At the vdW-DF-C09 level, a (010) slab of monoclinic Mg₂Nb₂O₇ [C2/m, No. 12] (d_slab = 4.4 Å) shows a theoretical Eg^dir of 3.704 eV.
According to SevenNet-l3i5 (machine-learned potential), monoclinic Ca₂LaYIr₂Zn₂ [C2, No. 5] has an isotropic shear modulus μ (Hill approximation) of 20.33 GPa, a VRH Young's modulus of 54.99 GPa, a maximum phonon frequency at Γ (simulation cell) of 194.6 cm⁻¹, an alloy formation enthalpy from the Amm2 parent compounds CaLaIrZn and CaYIrZn of 0.284 meV atom⁻¹, a νH of 0.352 and a longitudinal wave speed cL in a polycrystal of 3.554 km/s.
According to HSE, cubic ZrAu₂Ga [Fm3̄m, No. 225] (remark: doubtful) has a DOS near EF (about ±0.2 eV) of 0.274 states/eV per atom.
At the r²SCAN level, trigonal Mg₂Zn₄SSe₅ [P3m1, No. 156] shows a formation energy of -1.05 eV per atom.
At the r2SCAN+rVV10 level, a sheet of SbSe [C2/m] (2 layers) shows a DOS near EF (about ±0.2 eV) of 0.037 states/eV per atom.
At the HISS level, a (001) slab of tetragonal Mg₂PdSn₂ [I4₁/amd, No. 141] (d_slab = 19.6 Å) shows a theoretical band-gap energy of 0.00 eV.
At the LDA level, a (112̄0) slab of trigonal SrPtTeO₆ [P312, No. 149] (d_slab = 7.9 Å) shows an ionization potential (IP) of 6.01 eV.
According to PBEsol+SOC, N replacing O (N_O) (site 3 of 3) in monoclinic double perovskite MgLa₂HfO₆ (8.33% N doping) has a total magnetic moment per cell of 0.999 Bohr magnetons, a largest local spin magnetic moment μ_spin of 0.490 Bohr magnetons and a largest absolute orbital contribution to an atom's magnetic moment of 0.010 Bohr magnetons.
According to GGA-PBEsol, neutral interstitial B (Bᵢ) in triclinic Ca₄Cu [P1̄, No. 2] (30-atom supercell, Cu-rich conditions) has a formation enthalpy of 0.88 eV.
According to r²SCAN, Nb replacing Ti (Nb_Ti) in rhombohedral NiCr₂TiO₆ [R3, No. 146] (1 of 4 replaced) has a theoretical maximum gap around the Fermi energy of 1.754 eV and a theoretical gap between the highest occupied and lowest unoccupied levels of 0.000 eV.
At the HSE level, NaTmS2O8 [P21/m] shows a largest local spin magnetic moment μ_spin of 1.956 Bohr magnetons.
At the LDA level, BiSb3As4Se4 [Cm] (remark: doubtful: it includes the strain energy of another functional's geometry) shows a formation energy of -0.08 eV per atom.